{"compound": "amorphous In-Zn oxide (In:Zn = 2:1)", "system": "O atom (bonded to 3 In; 2.51 Å from the defect) at an O vacancy (charge +2; the missing O was bonded to 3 In and 1 Zn; nearest metals Zn at 2.0 Å, In at 2.4 Å, In at 2.5 Å, In at 2.6 Å and In at 3.3 Å)", "method": "r²SCAN", "remark": "not checked against measurements; a learned potential made the glass; without the cell's charged background, about 0.2 eV higher per unit of positive charge; with the core hole its sign may differ", "initial-state chemical shift of the O 1s binding energy from its mean in the defect-free film [eV]": 0.13, "initial-state contribution to the O 1s binding energy shift, referenced to the same atom with no defect present [eV]": 0.56}
{"compound": "a-InGaZnO (In:Ga:Zn = 1:2:1)", "system": "O atom (bonded to 3 Ga; 3.73 Å from the defect) at interstitial H (charge -1; as a hydroxyl; nearest metals Ga at 2.2 Å, Zn at 2.4 Å, Zn at 2.5 Å, Ga at 2.5 Å and Zn at 2.6 Å)", "method": "r²SCAN", "remark": "not checked against measurements; a learned potential made the glass; metals trap two of the electrons, and in HSE06 such forms are almost never as stable as charge +1; includes a lasting rearrangement of the glass; without the cell's charged background, about 0.2 eV higher per unit of positive charge; with the core hole its sign may differ", "initial-state chemical shift of the O 1s binding energy from its mean in the defect-free film [eV]": 0.05, "initial-state contribution to the O 1s binding energy shift, referenced to the same atom with no defect present [eV]": -0.23}